When a neutral Ag vacancy in Rb2AgCrCl6 [Fm-3m] (40-atom cell) is calculated with PBEsol+DMFT, the largest lasting magnetic moment of any d shell in the paramagnetic regime is 3.163 μ_B and the instantaneous d-shell moment (maximum over sites) is 3.332 μ_B.

When Pb substituting for Ba in BaScCuTe3 [Cmcm] (1 in 6) is calculated with HSE06, the theoretical width of the largest electronic gap close to EF is 0.983 eV and the theoretical energy separation between the highest filled and lowest empty states is 0.983 eV.

We ran MS0 on the point defect Sb_{Ni} in tetragonal nickel cobalt sulphide [I41/amd, #141] (1 out of 4) and found that its density of electronic states g(E) within roughly 0.4 eV on either side of the Fermi level is 0.425 states/eV per atom.

When monoclinic Pd2NiF8 [C2/m, #12] is calculated with HSE06 (remark: not the ground state), the theoretical bandgap energy is 0.00 eV.

We ran PBEsol on the point defect Mg_{Zn} (next to 8 Ca) in monoclinic Ca6AuZn5 [C2/m, #12] (1 out of 15) and found that its substitutional energy is 0.34 eV.

We ran r2SCAN on tetragonal Ag2CuSbS4 [I-42m, #121] (remark: doubtful: the average over energy may be far from the value at the Fermi level itself, and can even change the other way) and found that its density of electronic states g(E) within roughly 0.4 eV on either side of the Fermi level is 0.179 states/eV per atom.

When the point defect Sn_{Ag}^× (site 1 of 2) in tetragonal Ag2CuSnS4 [I-4, #82] (relative to the pure elements, supercell of 32 atoms) is calculated with HSE06 (remark: doubtful: it includes the strain energy of another functional's geometry), the defect formation energy is -2.01 eV.

We ran MACE-MPA-0 (machine-learned potential) on tetragonal WRu3 [I4/mmm, #139] and found that its elastic stiffness constant C44 is 196.3 GPa, its Poisson's ratio νH in the Hill approximation is 0.277, its longitudinal wave speed cL in a polycrystal is 6.200 km s⁻¹, its isotropic aggregate VS is 3.441 km s⁻¹ and its Debye temperature from elastic wave velocities is 467.3 K.

When a nanosheet of monoclinic HfPt4S2Se8 [Cm, #8] (1 layer thick) is calculated with rVV10, the cleaving energy is 0.42 J m-2.

When the point defect V_{Te}^× in trigonal Hf2ZrS4Te2 [P-3m1, #164] (36 atoms per supercell) is calculated with rVV10, the density of electronic states g(E) within roughly 0.4 eV on either side of the Fermi level is 0.341 states/eV per atom.

When Ge substituting for Al in Pd2CuAl4 [P4/mmm] (1 in 16) is calculated with HSE06, the substitutional energy is 0.93 eV.

When the point defect V_{O}^× (site 3 of 5) in orthorhombic MgSn2O5 [Cmc21, #36] (32 atoms per supercell) is calculated with HSE06, the theoretical width of the largest electronic gap close to EF is 2.243 eV and the theoretical energy separation between the highest filled and lowest empty states is 2.243 eV.

We ran r2SCAN on orthorhombic Hf2GaC [Cmcm, #63] and found that its cell volume per atom is 16.1 Å3/atom.

When orthorhombic ordered Cd0.8Zn0.2S0.8Te0.2 [Imm2, #44] is calculated with PBEsol, the cell volume per atom is 25.2 Å3/atom.

We ran TM on the point defect In_{Cd} (site 1 of 3) in trigonal Cd3HgZn2S6 [P3m1, #156] (1 out of 12) (remark: doubtful: it includes the strain energy of another functional's geometry) and found that its substitutional energy is 0.82 eV.

We ran mBEEF on a neutral Li interstitial in Y6ScGaN8 [R-3m] (48-atom cell, from the pure elements) (remark: doubtful: it includes the strain energy of another functional's geometry) and found that its defect formation energy is 1.61 eV.

When the point defect Nb_{Sc} in cubic Sc2Ir6B [Fm-3m, #225] (1 out of 8) is calculated with rev-vdW-DF2, the density of electronic states g(E) within roughly 0.4 eV on either side of the Fermi level is 0.412 states/eV per atom.

When tetragonal ordered TiRhAs0.5P0.5 [P-4m2, #115] is calculated with vdW-DF3-opt2, the theoretical bandgap energy is 0.84 eV.

We ran mBEEF on orthorhombic Ag2Rh2Pt5 [Imm2, #44] and found that its formation energy is 0.11 eV atom⁻¹.

When tetragonal PtCu6(101) [I4/mmm, #139] (8.0 Å thick film) is calculated with PET-OMat-S (machine-learned potential), the surface energy is 1.71 J m-2.

When tetragonal Hf3MnIr2(110) [P4/mmm, #123] (4.6 Å thick film) is calculated with PBEsol+SOC, the electron work function is 4.09 eV.

We ran AM05 on orthorhombic ordered Mg0.2Hg0.8Se0.2Te0.8(100) [Imm2, #44] (9.1 Å thick film) and found that its surface energy is 0.20 J m-2.

We ran rVV10 on a nanosheet of triclinic ReSTe [P-1, #2] (N = 3 layers) and found that its ionization potential is 5.11 eV.

We ran HSE06 on orthorhombic CaMg5Ag2 [Immm, #71] and found that its density of electronic states g(E) within roughly 0.2 eV on either side of the Fermi level is 0.450 states/eV per atom.